{"compound": "wurtzite-structure GaN with 41.7% of its cation sites occupied by In", "system": "cell and ions relaxed to zero stress, single Ga₂₈In₂₀N₄₈ SQS cell", "method": "r2SCAN+rVV10", "remark": "not checked against measurements", "clamped static relative permittivity perpendicular to the c axis": 11.03, "κ33 (static, fixed strain)": 12.18}
{"compound": "wurtzite-structure Ga₀.₇₅Sc₀.₂₅N with 8.33% of its cation sites occupied by Y", "system": "cell and ions relaxed to zero stress, single Ga₃₂Sc₁₂Y₄N₄₈ SQS cell", "method": "LDA", "remark": "not checked against measurements", "clamped static relative permittivity perpendicular to the c axis": 11.23, "κ33 (static, fixed strain)": 14.46}
{"compound": "wurtzite-structure GaN with 8.33% of its cation sites occupied by Y", "system": "(0001) film, εxx = εyy = 0%, single SQS cell (Ga₄₄Y₄N₄₈)", "method": "r2SCAN+rVV10", "remark": "not checked against measurements", "clamped static relative permittivity perpendicular to the c axis": 10.12, "κ33 (static, fixed strain)": 11.57}
{"compound": "wurtzite-structure GaN with 33.3% of its cation sites occupied by In", "system": "cell and ions relaxed to zero stress, single Ga₃₂In₁₆N₄₈ SQS cell", "method": "PBEsol", "remark": "not checked against measurements", "clamped static relative permittivity perpendicular to the c axis": 11.55, "κ33 (static, fixed strain)": 12.80}
{"compound": "Mg/Ta co-substituted wurtzite AlN with cation-site fractions of 25% Mg and 12.5% Ta", "system": "(0001) film, εxx = εyy = +1%, single SQS cell (Al₃₀Mg₁₂Ta₆N₄₈)", "method": "PBEsol", "remark": "not checked against measurements", "clamped static relative permittivity perpendicular to the c axis": 9.62, "κ33 (static, fixed strain)": 12.70}
{"compound": "Sr/Ge co-substituted wurtzite GaN with cation-site fractions of 12.5% Sr and 12.5% Ge", "system": "cell and ions relaxed to zero stress, single Ga₃₆Sr₆Ge₆N₄₈ SQS cell", "method": "r2SCAN+rVV10", "remark": "not checked against measurements", "clamped static relative permittivity perpendicular to the c axis": 11.10, "κ33 (static, fixed strain)": 11.89}
{"compound": "wurtzite Al0.75Sc0.25N with Si on 6.25% of the cation sites and compensating vacancies on 2.08% of the cation sites", "system": "stress-free, one quasi-random Al32Sc12Si3N48 cell", "method": "LDA", "clamped static relative permittivity perpendicular to the c axis": 9.62, "κ33 (static, fixed strain)": 12.93}
{"compound": "wurtzite-structure GaN with 33.3% of its cation sites occupied by Gd", "system": "(0001) film, εxx = εyy = -2%, single SQS cell (Ga₃₂Gd₁₆N₄₈)", "method": "PBEsol", "remark": "not checked against measurements", "clamped static relative permittivity perpendicular to the c axis": 12.48, "κ33 (static, fixed strain)": 14.52}
{"compound": "wurtzite-structure AlN with 50% of its cation sites occupied by Lu", "system": "cell and ions relaxed to zero stress, single Al₂₄Lu₂₄N₄₈ SQS cell", "method": "PBEsol", "clamped static relative permittivity perpendicular to the c axis": 10.53, "κ33 (static, fixed strain)": 14.80}
{"compound": "wurtzite-structure ZnO with 33.3% of its cation sites occupied by Mg", "system": "(0001) film, εxx = εyy = 0%, single SQS cell (Zn₃₂Mg₁₆O₄₈)", "method": "r2SCAN", "remark": "not checked against measurements", "clamped static relative permittivity perpendicular to the c axis": 7.34, "κ33 (static, fixed strain)": 8.31}
{"compound": "wurtzite-structure ZnO with 16.7% of its cation sites occupied by Mg", "system": "(0001) film, εxx = εyy = -1%, single SQS cell (Zn₄₀Mg₈O₄₈)", "method": "PBEsol", "remark": "not checked against measurements", "clamped static relative permittivity perpendicular to the c axis": 8.69, "κ33 (static, fixed strain)": 9.54}
{"compound": "Li/Ti co-substituted wurtzite GaN with cation-site fractions of 4.17% Li and 8.33% Ti", "system": "cell and ions relaxed to zero stress, single Ga₄₂Ti₄Li₂N₄₈ SQS cell", "method": "r2SCAN", "remark": "not checked against measurements", "clamped static relative permittivity perpendicular to the c axis": 10.40, "κ33 (static, fixed strain)": 11.69}
{"compound": "Zn/Sn co-substituted wurtzite GaN with cation-site fractions of 8.33% Zn and 8.33% Sn", "system": "cell and ions relaxed to zero stress, single Ga₄₀Zn₄Sn₄N₄₈ SQS cell", "method": "HSE06", "remark": "not checked against measurements", "clamped static relative permittivity perpendicular to the c axis": 9.77, "κ33 (static, fixed strain)": 11.12}
{"compound": "wurtzite Al0.75Sc0.25N with Be on 8.33% of the cation sites and O on 8.33% of the anion sites", "system": "stress-free, one quasi-random Al32Sc12Be4N44O4 cell", "method": "LDA", "clamped static relative permittivity perpendicular to the c axis": 9.41, "κ33 (static, fixed strain)": 12.78}
{"compound": "Sr/Si co-substituted wurtzite AlN with cation-site fractions of 12.5% Sr and 12.5% Si", "system": "cell and ions relaxed to zero stress, single Al₃₆Sr₆Si₆N₄₈ SQS cell", "method": "LDA", "clamped static relative permittivity perpendicular to the c axis": 9.81, "κ33 (static, fixed strain)": 10.72}
{"compound": "wurtzite Al₀.₇₅Sc₀.₂₅N:C,O (2.08% C and 2.08% O on an anion-site basis)", "system": "cell and ions relaxed to zero stress, single Al₃₆Sc₁₂CN₄₆O SQS cell", "method": "PBEsol", "clamped static relative permittivity perpendicular to the c axis": 9.62, "κ33 (static, fixed strain)": 13.80}
{"compound": "w-Al₀.₇₅Sc₀.₂₅N with 6.25% Zr and 2.08% compensating vacancies on the cation sublattice", "system": "(0001) film, εxx = εyy = +3%, single SQS cell (Al₃₂Sc₁₂Zr₃N₄₈)", "method": "PBEsol", "remark": "not checked against measurements; linear only in small fields", "clamped static relative permittivity perpendicular to the c axis": 10.67, "κ33 (static, fixed strain)": 20.56}
{"compound": "wurtzite GaN with Ca on 16.7% of the cation sites and Hf on 16.7% of the cation sites", "system": "stress-free, one quasi-random Ga32Ca8Hf8N48 cell", "method": "r2SCAN", "remark": "not checked against measurements", "clamped static relative permittivity perpendicular to the c axis": 11.08, "κ33 (static, fixed strain)": 13.72}
{"compound": "Zn/Zr co-substituted wurtzite AlN with cation-site fractions of 12.5% Zn and 12.5% Zr", "system": "cell and ions relaxed to zero stress, single Al₃₆Zn₆Zr₆N₄₈ SQS cell", "method": "PBEsol", "clamped static relative permittivity perpendicular to the c axis": 10.04, "κ33 (static, fixed strain)": 15.05}
{"compound": "w-ZnO with 50% Mg on the cation sublattice, ordered as complete columns parallel to c", "system": "Zn₂₄Mg₂₄O₄₈ supercell, cell shape and volume relaxed to zero stress", "method": "HSE06", "remark": "not checked against measurements", "clamped static relative permittivity perpendicular to the c axis": 6.57, "κ33 (static, fixed strain)": 7.57}
{"compound": "wurtzite Zn0.67Mg0.33O with Zr on 4.17% of the cation sites and compensating vacancies on 4.17% of the cation sites", "system": "stress-free, one quasi-random Zn28Mg16Zr2O48 cell", "method": "LDA", "remark": "not checked against measurements", "clamped static relative permittivity perpendicular to the c axis": 7.57, "κ33 (static, fixed strain)": 11.35}
{"compound": "w-AlN with 6.25% Si and 2.08% compensating vacancies on the cation sublattice", "system": "(0001) film, εxx = εyy = +3%, single SQS cell (Al₄₄Si₃N₄₈)", "method": "PBEsol", "remark": "not checked against measurements", "clamped static relative permittivity perpendicular to the c axis": 9.02, "κ33 (static, fixed strain)": 10.84}
{"compound": "wurtzite BeO with Mg on 8.33% of the cation sites", "system": "stress-free, one quasi-random Be44Mg4O48 cell", "method": "LDA", "remark": "not checked against measurements", "clamped static relative permittivity perpendicular to the c axis": 6.86, "κ33 (static, fixed strain)": 7.82, "ε∞,⊥": 3.09, "electronic contribution-only relative permittivity ε∞,33, 3 ∥ c": 3.15}
{"compound": "wurtzite AlN with Ga on 16.7% of the cation sites", "system": "stress-free, one quasi-random Al40Ga8N48 cell", "method": "r2SCAN", "clamped static relative permittivity perpendicular to the c axis": 8.06, "κ33 (static, fixed strain)": 9.35}